Task: estimate the optB88-vdW//rev-vdW-DF2 result for the reaction NHNH* → 2 NH* on Mo(111) (remark: the same calculation in rev-vdW-DF2 missed its lab check).
Answer: activation energy from the adsorbed reactant 0.25 eV and Ea,app (from the gas-phase reactant) -2.75 eV

Task: estimate the r2SCAN+rVV10//rev-vdW-DF2 result for cyclo[CH2CH2CH2CHCH]* + * → cyclo[CH2CH2CHCHCH]* + H* over Rh(211) (remark: the same calculation in rev-vdW-DF2 missed its lab check; the slab's lower magnetic state isn't used).
Answer: activation energy from the adsorbed reactant 0.22 eV and Ea,app (from the gas-phase reactant) -1.96 eV

Task: estimate the RPBE//rev-vdW-DF2 result for the reaction RuO(Cp)* → RuO* + (Cp)* on Ru(10-11) (remark: DFT didn't follow the whole path).
Answer: activation energy from the adsorbed reactant 0.92 eV

Q: What does optB88-vdW//rev-vdW-DF2 give for the dissociation of adsorbed SiHCl3 into adsorbed SiHCl2 and Cl on Si/Ti-terminated C54 TiSi2(131) (a < b < c setting) (remark: the same calculation in rev-vdW-DF2 missed its lab check)?
A: The activation energy from the adsorbed reactant is 0.20 eV and the Ea,app (from the gas-phase reactant) is -0.83 eV.

Task: estimate the r2SCAN+rVV10//rev-vdW-DF2 result for the reaction CH3C(CH2)CH3* → CH3C(CH2)CH2* + H* on Al-terminated RuAl(100) precovered with 1.9 tmm per nm² (1.07 nm² cell, tmm: trimethylenemethane) (remark: the same calculation in rev-vdW-DF2 missed its lab check on clean surfaces' barriers).
Answer: activation energy from the adsorbed reactant 1.09 eV, reverse barrier height, Eb,rev, from products at infinite separation on the surface 1.43 eV and transition-state energy relative to that on the clean surface, both referenced to the gas phase -0.03 eV

Task: estimate the RPBE//rev-vdW-DF2 result for the reaction Ir(CH2CHCHCH2)(Cp)* → Ir(CH2CHCHCH2)* + (Cp)* on Ir(211) (remark: the saddle has no imaginary mode on a rigid slab; the barrier may be far too high, as the path may not begin at the reactant's lowest pose; DFT didn't follow the whole path).
Answer: activation energy from the adsorbed reactant 0.65 eV and Ea,app (from the gas-phase reactant) -1.19 eV

Task: estimate the rev-vdW-DF2 result for dissociation of H from adsorbed SiH3OC(CH3)(CHC(CH3)(O)), leaving SiH2OC(CH3)(CHC(CH3)(O))* with H* also adsorbed, at Pt(111) (remark: this method missed its lab check; a lower, chelated state may have been missed; it probably has a faster way to split; the saddle is mainly another motion than the bond's breaking).
Answer: activation energy from the adsorbed reactant 0.00 eV

Q: What does rev-vdW-DF2 give for the dissociation of adsorbed CH2C(C)CHCHC to adsorbed CHCHC and CH2CC on Sc/Si-terminated ScSi(010) (c < a < b setting) (remark: this method missed its lab check)?
A: The activation energy from the adsorbed reactant is 1.38 eV.

Q: What does RPBE//rev-vdW-DF2 give for AlH(CH3)2Cl(ads) → AlH(CH3)Cl(ads) + CH3(ads) on mixed-terminated (Al/Rh) RhAl(110) (remark: a bond is so stretched that an adsorbate may be little more than its pieces; only an estimate, as no saddle converged)?
A: The activation energy from the adsorbed reactant is 0.00 eV.

Q: What does optB88-vdW//rev-vdW-DF2 give for AlH2Cl* → AlHCl* + H* on Al/Co-terminated CoAl(110) (remark: the same calculation in rev-vdW-DF2 missed its lab check)?
A: The activation energy from the adsorbed reactant is 0.01 eV and the Ea,app (from the gas-phase reactant) is -3.33 eV.

Q: What does RPBE//rev-vdW-DF2 give for SiCl3CH3(ads) → CH3(ads) + SiCl3(ads) on Si-terminated t-MoSi2(112) (remark: a lower path, on which other bonds change too, may exist; the reactant is unbound in this method, so this means little)?
A: The activation energy from the adsorbed reactant is 1.96 eV.

Task: estimate the optB88-vdW//rev-vdW-DF2 result for the Ti(NH3)_ads → Ti_ads + NH3_ads step on the N/Ti-terminated TiN(100) surface (remark: the same calculation in rev-vdW-DF2 missed its lab check).
Answer: activation energy from the adsorbed reactant 0.55 eV

Task: estimate the optB88-vdW//rev-vdW-DF2 result for the surface reaction SiH3Cl* → SiH2Cl* + H* on the Si-terminated PtSi(011) surface (axes b < a < c) (remark: the same calculation in rev-vdW-DF2 missed its lab check).
Answer: activation energy from the adsorbed reactant 0.40 eV and Ea,app (from the gas-phase reactant) 0.00 eV

Task: estimate the rev-vdW-DF2 result for (CH3)3CNH_ads → (CH3)3CN_ads + H_ads on silicon-terminated TaSi2(10-12) (remark: this method missed its lab check).
Answer: activation energy from the adsorbed reactant 1.16 eV

Q: What does RPBE//rev-vdW-DF2 give for the reaction SiHCl3* → SiCl3* + H* on W(110) (remark: it probably has a faster way to split; the saddle is mainly another motion than the bond's breaking; the reactant is unbound in this method, so this means little; the top lies below the separated reactants or products)?
A: The activation energy from the adsorbed reactant is -0.17 eV.

Task: estimate the rev-vdW-DF2 result for the surface reaction CH3NCH_ads → CH3N_ads + CH_ads on Al3Ti(110), Al termination (remark: this method missed its lab check).
Answer: activation energy from the adsorbed reactant 0.56 eV